According to DFT-PBEsol, the point defect Ga_Si in beta-silicon nitride (charge -1) (remark: its small supercell probably lowers the symmetry) has a smallest eigenvalue of the on-site force-constant matrix of Ga of 20.3 eV/Å², a Ga self-force constant in the principal direction of intermediate stiffness of 23.1 eV/Å² and a Ga self-force constant along the stiffest principal axis of 26.2 eV/Å².